PdPbI6 (R-3m) was studied in HSEsol, where its calculated E_g equals 0.00 eV.
Within r²SCAN+rVV10, CrCoPt6 (P4mm) (+2% biaxial strain in the (001) plane) is found to have a calculated E_g of 0.00 eV.
Within HSE06@PBE, Cd₄GeO₈Si (P2/m, #10) is found to have a calculated E_g of 2.35 eV.
TaPt2 (Fd-3m) (on the lattice of TaCo2) was studied in revTPSS, where its calculated E_g equals 0.00 eV.
Pb₂FeTaO₆ (lead iron tantalate) (P4/mmm, #123) was studied in DFT (PBEsol) (remark: not the ground state), where its calculated E_g equals 0.00 eV.
Ca3Ga3Sn2VO14 (P321) was studied in HSE06 hybrid DFT, where its calculated E_g equals 3.21 eV.
CaIn₂S₄ (calcium indium sulfide) (I422, #97) was studied in r2SCAN meta-GGA, where its calculated E_g equals 2.60 eV. Experiment gives CaIn2S4 (Fd-3m) a band gap of 1.98 eV.
Al₄Ga₃InN₈ (R3m, #160) was studied in HSE06 hybrid DFT, where its calculated E_g equals 2.51 eV.